Computed values

r2SCAN gives cubic GaRh2Zr (Fm-3m) an ε_2^inter(3 eV) of 19 and an ε_2^inter(5 eV) of 14.

r2SCAN gives orthorhombic BaGe2 (Pnma) a VB1–VB2 splitting of 0.01 eV.

r2SCAN+rVV10 predicts that monoclinic Cl6Ga2Th (P21/c) has a nearest-neighbour bond length d(Th–Cl) of 2.68 angstrom and a nearest-neighbour bond length d(Ga–Cl) of 2.88 angstrom.

r2SCAN gives Sc2NiZn3 (R-3m) a compression modulus of 106 GPa.

r2SCAN+rVV10 shifted to the HSE06 gap predicts that trigonal CdCl6InY (P-31c) has a refractive index extrapolated to infinite wavelength of 1.84, an ion-clamped dielectric constant of 3.40, an optical constant n at 589 nm of 1.90, a birefringence in the long-wavelength limit of 0.004, a birefringence Δn at 589 nm of 0.003 and a reciprocal dispersive power of 22.

r2SCAN gives monoclinic AgAlSr (P21/c) (remark: metallic, and in good metals electrons carry most of the heat) a B/G of 2.51, a v_l of 3.69 km/s, a transverse sound velocity of 1.88 km/s, an average sound velocity of 2.11 km/s, a T_D of 212 K and a lower limit of lattice thermal conductivity of 0.47 W m⁻¹ K⁻¹.

r2SCAN predicts that orthorhombic AuCu4Pt (Pmmm) has an average Pt Bader charge of -0.58 e, an average Cu Bader charge of 0.25 e and an average Au Bader charge of -0.44 e.

r2SCAN+rVV10 gives orthorhombic C7H7NO4 (Pna21) an electric field gradient V_zz at N of -2.23 ×10²¹ V/m², an EFG asymmetry parameter η at the N site of 0.20, a N quadrupolar coupling magnitude of 1.10 MHz and a frequency of the uppermost N NQR line of 0.880 MHz.